compound & space group & case & theory & enthalpy of formation [eV atom⁻¹] \\
\hline
ordered K$_{2.5}$Li$_{0.5}$Sb & #194 & - & r²SCAN & -0.57 \\
Bi$_2$Pd$_2$Cs & #12 & - & r²SCAN+rVV10 & -0.38 \\
Ti$_2$CoCsO$_6$ & #162 & - & r²SCAN & -2.62 \\
ScCuSi & P63mc & - & r²SCAN & -0.70 \\
PdAs & #221 & - & r²SCAN & -0.12 \\
In$_2$Tl$_2$Ba & #139 & - & r²SCAN & -0.41 \\
Ru$_2$MgSb & #225 & - & r²SCAN & -0.23 \\
OsHfSi & #216 & - & r²SCAN & -0.31 \\
TlGe$_2$SbSe$_6$ & #1 & - & r²SCAN+rVV10 & -0.30 \\
MoTaS$_4$ & #156 & - & rev-vdW-DF2 & -1.01 \\
NiK$_2$Te & #38 & spin-unpolarized & r²SCAN+rVV10 & -0.47 \\
Hg2AsBr & Pmma & - & r²SCAN+D4 & -0.26 \\
MnLi$_2$Br$_4$ & #65 & - & r²SCAN+U+rVV10 & -1.53 \\
Ga$_2$RuLi & #225 & - & GGA-PBEsol & -0.35 \\
PdCuLa$_2$O$_2$ & #160 & - & GGA-PBE & -2.00 \\
Sn$_2$ClF$_3$ & #198 & - & r²SCAN & -2.12 \\